{"compound": "Hf3TiAs2P2", "space_group": "P3m1", "method": "DFT (r2SCAN)", "mean Bader basin volume V_Bader of Hf [Å^3]": 13.5, "mean Bader basin volume V_Bader of Ti [Å^3]": 10.2, "mean Bader basin volume V_Bader of As [Å^3]": 24.9, "mean Bader basin volume V_Bader of P [Å^3]": 22.2}
{"compound": "HgCu2Ba4Tl2O10", "space_group": "I4/mmm", "method": "r²SCAN+U", "3d-projected electron count per Cu site in the occupied bands": 9.2, "occupied Cu 3d band centre relative to the VBM [eV]": -3.91, "5d-projected electron count per Hg site in the occupied bands": 9.6, "occupied Hg 5d band centre relative to the VBM [eV]": -7.69, "2p-projected electron count per O site in the occupied bands": 5.1, "occupied O 2p band centre relative to the VBM [eV]": -2.90}